Calculated properties

K3H2F in P-3m1 was studied in r2SCAN meta-GGA, where its static ε<sub>r</sub> equals 6.5. Within DFT (PBEsol), Ca<sub>4</sub>TeSF<sub>4</sub> in C2/m, no. 12 is found to have a static ε<sub>r</sub> of 10.2. Cs2Na2Cd2Te3Se in C2 was studied in r2SCAN meta-GGA, where its static ε<sub>r</sub> equals 11.1. Within r2SCAN meta-GGA, BaZnO<sub>2</sub> (barium zincate) in Cmcm, no. 63 is found to have a static ε<sub>r</sub> of 17.1.